{"compound": "Ba2Cu2USe5", "space_group": "C2/m", "method": "r2SCAN+rVV10", "J_s [T]": 0.090}
{"compound": "C18H8S6", "space_group": "P21/c", "method": "r2SCAN+rVV10", "energy separation between the two highest valence bands [eV]": 0.00}
{"compound": "YHfRh2", "space_group": "P4/mmm", "method": "r2SCAN meta-GGA", "bare Drude plasma energy [eV]": 5.20, "unscreened plasma energy (minimum over polarisation directions) [eV]": 4.91, "energy of the lowest-lying plasmon [eV]": 11.68, "Q_LSP (−ε′/ε″) at 633 nm": 0.04, "solar absorptance of an opaque sample [%]": 44, "visible transmittance T_vis at a film thickness of 10 nm [%]": 39}
{"compound": "GeS", "space_group": "P42/mnm", "method": "r2SCAN meta-GGA", "hull distance [meV atom⁻¹]": 146, "cohesive energy [eV per atom]": 3.57, "crystal density [g/cm^3]": 4.17, "experiment": "GeS (Pnma): cohesive energy = 715 kJ/mol (heats of formation); GeS (amorphous): density = 3.31 g/cm³"}